DFT results

RuIrO4 (space group I4_1md)
functional: PBEsol
density of states within about 0.4 eV of the Fermi level: 0.485 states/eV per atom
shear modulus (Hill average): 103.6 GPa
Young's modulus (Hill average): 277.9 GPa
highest zone-centre vibration of the computed cell: 740.6 cm⁻¹
energy of mixing from RuO2 and IrO2 in the P42/mnm structure: -13.07 meV/atom
Poisson's ratio (Hill average): 0.342

ordered Sc2Te0.25Se0.75 (space group Amm2)
functional: r2SCAN+SOC
density of states within about 0.4 eV of the Fermi level: 0.764 states/eV per atom

CuAl2-type AgIn2, cadmium incorporated on the silver sublattice, 12.5% Cd doping
functional: vdW-DF3-opt1
density of states within about 0.4 eV of the Fermi level: 0.398 states/eV per atom

Zr3AlCN (space group P-3m1)
functional: HSE06
density of states within about 0.4 eV of the Fermi level: 0.309 states/eV per atom

LaRhAl11 (space group P-1)
functional: PBEsol
density of states within about 0.4 eV of the Fermi level: 0.408 states/eV per atom

Ti2WAl (space group P4/mmm), gallium incorporated on the aluminum sublattice, 1 out of 8
functional: PBEsol
density of states within about 0.4 eV of the Fermi level: 0.659 states/eV per atom

ZrCo4Ge6 (space group I-42m)
functional: r2SCAN+rVV10
density of states within about 0.4 eV of the Fermi level: 0.521 states/eV per atom

Sr3Zn2Sn2 (space group Immm)
functional: r2SCAN
density of states within about 0.4 eV of the Fermi level: 0.439 states/eV per atom

Sr3Mg2 (space group P4/mbm)
functional: HSE06
density of states within about 0.4 eV of the Fermi level: 0.829 states/eV per atom

Hf5Fe4Al (space group P4/mmm), zirconium incorporated on the hafnium sublattice (site 1 of 3), 1 out of 20
functional: PBEsol
density of states within about 0.4 eV of the Fermi level: 0.631 states/eV per atom
spin polarisation near the Fermi level: 27.79 %
net spin moment of the cell: 3.948 μB
largest spin moment on one atom: 0.647 μB

AlGeTe3, free-standing 2D crystal
functional: LDA
density of states within about 0.4 eV of the Fermi level: 0.431 states/eV per atom

Sc5As4Se (space group Immm), neutral interstitial oxygen, 30-atom supercell
functional: LDA
density of states within about 0.4 eV of the Fermi level: 0.172 states/eV per atom

Pt3TeS2Se3 (space group P3m1), neutral platinum vacancy defect (next to 3 Se and 3 Te), 36-atom supercell
functional: HSE12s
density of states within about 0.4 eV of the Fermi level: 0.140 states/eV per atom

ZrPt6Sn (space group P4/mmm), gallium incorporated on the tin sublattice, 1 out of 4
functional: r2SCAN
density of states within about 0.4 eV of the Fermi level: 0.344 states/eV per atom

Mo9PtNiCu (space group P4mm), W substituting for Mo (next to 8 Mo and 4 Ni), 1 in 36
functional: r2SCAN+SOC
density of states within about 0.4 eV of the Fermi level: 0.737 states/eV per atom

TiZnGa (space group P63/mmc), Cd substituting for Zn, 8.33% Cd
functional: r2SCAN
density of states within about 0.4 eV of the Fermi level: 0.436 states/eV per atom

Fe3GaSi2 (space group P6/mmm), Co substituting for Fe, 16.7% Co
functional: v2-sregTM
density of states within about 0.4 eV of the Fermi level: 0.548 states/eV per atom
spin polarisation near the Fermi level: -54.01 %
net spin moment of the cell: 7.032 μB
largest spin moment on one atom: 1.563 μB

Ru3Rh (space group P-6m2), cobalt incorporated on the rhodium sublattice (site 2 of 2), 11.1% Co doping
functional: r2SCAN+rVV10
density of states within about 0.4 eV of the Fermi level: 0.888 states/eV per atom
spin polarisation near the Fermi level: 1.25 %
largest spin moment on one atom: 1.850 μB

UReB4 (space group Cmmm)
functional: HSEsol
density of states within about 0.4 eV of the Fermi level: 0.408 states/eV per atom

Zr5Pb3 (space group P6_3/mcm), neutral lead-on-zirconium antisite defect (5-fold site), 32-atom supercell
functional: PBEsol
density of states within about 0.4 eV of the Fermi level: 0.742 states/eV per atom

Au3Ag2Sn2 (space group C2/m), indium incorporated on the silver sublattice, 1 out of 8
functional: HSE06
density of states within about 0.4 eV of the Fermi level: 0.259 states/eV per atom

CrMo3C2N2 (space group P3m1), neutral carbon vacancy defect (next to 6 Mo), 32-atom supercell
functional: HSE06
density of states within about 0.4 eV of the Fermi level: 0.344 states/eV per atom

MnP-type platinum silicide, rhodium incorporated on the platinum sublattice, 6.25% Rh doping
functional: rev-vdW-DF2
density of states within about 0.4 eV of the Fermi level: 0.254 states/eV per atom

Ba2ScPd4Sb3 (space group P-4m2), bismuth incorporated on the antimony sublattice (5-fold site), 6.67% Bi doping
functional: PBEsol
density of states within about 0.4 eV of the Fermi level: 0.553 states/eV per atom